{"compound": "monoclinic HfO2(001) on amorphous SiO2", "system": "added N atom (bonded to 1 O at 1.36 Å and 1 Si at 1.80 Å with an angle of 98°; 0.3 Å into the amorphous SiO2 from the interface) at an O vacancy with added N (charge +2; spin moment 1 μB; 0.3 Å into the amorphous SiO2 from the interface) in a stack", "method": "HSE06", "remark": "one small model of the interface; includes a wider rearrangement of the stack; atoms move off their sites", "IAO atomic charge of nitrogen in the electronic ground state [e]": -0.34}